DFT results

| Compound | Space group | Theory | Field gradient Vzz (Gd) [×10²¹ V/m²] | Field gradient's asymmetry (Gd) | Quadrupole coupling size (Gd) [MHz] | Highest NQR line (Gd) [MHz] | Field gradient Vzz (In) [×10²¹ V/m²] | Field gradient's asymmetry (In) |
|---|---|---|---|---|---|---|---|---|
| hexagonal Gd-Pd-In compound GdPdIn | P-62m | r2SCAN meta-GGA | 3.12 | 0.65 | 95.9 | 51.2 | -3.68 | 0.27 |